| Formula | System | Functional | Remark | IP (bulk VBM, P⁺ surface) [eV] | Ionisation energy I from bulk E_v at the surface with negative bound charge [eV] |
|---|---|---|---|---|---|
| vacuum-separated Hf0.5Zr0.5O2 (011) slab containing 8 cation planes and constructed from the non-centrosymmetric orthorhombic structure (space group Pca2_1) | polar axis: c, cation order: alternating Hf/Zr planes, biaxial strain: +1.5%, adsorbates: none | HSE06 on r2SCAN+rVV10 geometries | this method missed its lab check; it may have no barrier to the lower form; only metastable; the k-mesh can miss a band edge | 6.25 | 8.04 |